DFT results

[r²SCAN] Ni5ScP2 [Immm, no. 71] (remark: the magnetic order is undecided): magnetic moment = 0.1 Bohr magnetons per atom
[r²SCAN] La6FeTl2 [C2/m]: magnetic moment = 0.0 Bohr magnetons per atom
[r²SCAN] MnFe2 [Cmcm] (remark: the magnetic order is undecided): magnetic moment = 3.1 Bohr magnetons per atom
[r²SCAN] PtMg [P2_13, no. 198]: magnetic moment = 0.0 Bohr magnetons per atom
[r²SCAN] CrB-type NbB [Cmcm]: magnetic moment = 0.0 Bohr magnetons per atom
[r²SCAN] Ru5TaSi4 [P4/mmm, no. 123]: magnetic moment = 0.0 Bohr magnetons per atom
[revTPSS] 2H AlCu3 martensite: magnetic moment = 0.0 Bohr magnetons per atom
[r²SCAN] MnRh [Pm-3m] (remark: the magnetic order is undecided): magnetic moment = 0.0 Bohr magnetons per atom
[r2SCAN+rVV10] Rb2TeSe4 [C2/m]: magnetic moment = 0.0 Bohr magnetons per atom
[r²SCAN] Ba3BO3As [P6_3/mmc, no. 194]: magnetic moment = 0.0 Bohr magnetons per atom
[r2SCAN+rVV10] LiRbCl2 [Cmcm, no. 63]: magnetic moment = 0.0 Bohr magnetons per atom
[r²SCAN] Li2SiS3 [Cmc2_1, no. 36]: magnetic moment = 0.0 Bohr magnetons per atom